Task: estimate the HSE06 result for the (001) surface of MgCd2ZnTe4 (I-4) (ending in half a plane of CdZn over 2 Te, from the bulk band edges).
Answer: electron affinity 3.94 eV

Q: What does r2SCAN with HSE06 band edges give for Gaᵢ in wolframite-type gallium tantalate (remark: further charges may be stable)?
A: The emission width at 300 K (hole capture at charge +2) is 0.69 eV.

Task: estimate the HSE06 result for the (120) surface plane of orthorhombic Ca₂PdO₄ (Pbam) (half a layer of Pd termination above O, from the bulk band edges).
Answer: electron affinity 3.81 eV

Q: What does r2SCAN+rVV10 give for rhombohedral Sb₂Se₂S (R3m)?
A: The exfoliation energy is 19.3 meV/Å², the exfoliation energy is 53 meV/atom and the layer step in vacuum level is 0.39 eV.

Q: What does r2SCAN give for neutral V_{O} in rhombohedral yttrium oxyfluoride (R-3m) (O-rich)?
A: The unrelaxed formation energy is 7.25 eV and the change of net moment is 0.0 μB.

Q: What does r2SCAN with HSE06 band edges give for V_{Ga} in hexagonal CuAuGa₂O₄ (P-6m2)?
A: The transition level above valence band (0/-1) is 0.06 eV, the transition level below conduction band (0/-1) is 1.43 eV, the transition level above valence band (-1/-2) is 0.23 eV, the transition level below conduction band (-1/-2) is 1.26 eV, the transition level above valence band (-2/-3) is 0.60 eV and the transition level below conduction band (-2/-3) is 0.90 eV.

Task: estimate the r2SCAN+rVV10 result for the (100) surface plane of orthorhombic HgZn₃Te₄ (Pmn2₁) (Te termination above 2 Zn, from the bulk band edges).
Answer: ionization potential 5.18 eV

Task: estimate the r2SCAN result for the (001) surface plane of tetragonal Cu₂AuPS₄ (I-42m) (half a layer of Cu termination above 2 S).
Answer: tensile surface stress averaged over directions -0.1 N/m

Task: estimate the r2SCAN+rVV10 result for the (211) surface plane of cubic La₃Pt₃Bi₄ (I-43d) (2 Bi termination above Pt).
Answer: work function 4.32 eV

Q: What does r2SCAN give for the (11-21) surface plane of hexagonal YRh₃B₂ (P6/mmm) (Rh termination above YRh₂B₂ and, on the other side, YRh₂B₂ termination above Rh)?
A: The mean surface energy is 1.92 J/m² and the mean tensile surface stress averaged over directions is 2.4 N/m.

Task: estimate the r2SCAN with HSE06 band edges result for Si_{Ga} in tetragonal ZnGa₂SiAs₄ (I-42m) (growth conditions most conducive to defect formation).
Answer: formation energy with Fermi level at valence band top (charge +1) -0.33 eV, formation energy with Fermi level at valence band top (charge 0) 1.34 eV and formation energy with Fermi level at valence band top (charge -1) 3.17 eV

Task: estimate the r2SCAN with HSE06 band edges result for Cd vacancy in CdSiP2 (I-42d) (remark: further charges may be stable).
Answer: unpaired electrons (charge +2) 0.00, unpaired electrons (charge -1) 1 and unpaired electrons (charge -2) 0.00